DFT results

| Crystal | Space group | Case | Method | Remark | Isotropic part of the nitrogen-14 hyperfine tensor [MHz] | ¹⁴N anisotropic hyperfine constant b (A∥ = a + 2b) [MHz] | e²Qq/h (¹⁴N) [MHz] | Voronoi spin population of the atom [electrons] |
|---|---|---|---|---|---|---|---|---|
| wurtzite AlN | P63mc | Y on Al's site next to a vacancy of Al, charge -2, spin 1/2, about Cs symmetry, nucleus: N with 4 Al at 1.87 to 2.23 Å, 2.82 Å from the atom with the most spin | PBEsol on HSE06 geometries | - | 8.31 | 3.69 | 0.57 | 0.074 |
| c-boron nitride | - | S-on-N substitution neighboring a H interstitial defect, charge +1, spin 1/2, about Cs symmetry, nucleus: N with 4 B at 1.53 to 1.57 Å, 3.6 Å from the atom with the most spin, mean of 2 alike | PBEsol on HSE06 geometries | this charge is never the stable one | 8.69 | 0.50 | -0.26 | 0.010 |